Cd4SF6 [P42/nmc, no. 137] by DFT-r2SCAN => electron mass (in the ab plane) 0.33 m_e, electron mass (along c) 0.35 m_e